Simulation summary

We ran DFT (r2SCAN) on NaCrP2S6 in P21/c and found that its bulk modulus is 17 GPa.

We ran DFT (r2SCAN) on Y2BeSi3 in #191 and found that its bulk modulus is 100 GPa.

We ran r2SCAN+U on Ni7Fe22O40 in P-1 and found that its bulk modulus is 176 GPa.

When Fe2CuAl2 in I4/mmm is calculated with DFT (r2SCAN), the bulk modulus is 142 GPa.

When Sr15Ti6Tc4O35 in #71 is calculated with DFT (r2SCAN), the bulk modulus is 155 GPa.

When SrCuF4 in #140 is calculated with r2SCAN+U, the bulk modulus is 75 GPa.

We ran r2SCAN+U on CrTc2O2F7 in #15 and found that its bulk modulus is 39 GPa.

When Ti2WN2 in P4/nmm is calculated with DFT (r2SCAN), the bulk modulus is 291 GPa.

We ran DFT (r2SCAN) on copper zirconate in #62 and found that its bulk modulus is 169 GPa.

We ran DFT (PBEsol) on SrFe4C3 in P4/mmm and found that its bulk modulus is 167 GPa.

We ran DFT (PBEsol) on ZnBe3Mo4N8 in R3m and found that its bulk modulus is 283 GPa.

We ran DFT (r2SCAN) on ScNb3B8 in #191 and found that its bulk modulus is 273 GPa.